First-principles data

- low-density amorphous InGaZnO4 (5.53 g/cm³), In atom (bonded to 6 O at 2.04 to 2.48 Å), sample 5, generated by quenching, no defect introduced: LAK on r²SCAN geometries (remark: such values missed their lab check, which had only other elements; a learned potential made the glass) nuclear quadrupole interaction constant C_Q(¹¹⁵In) 199 MHz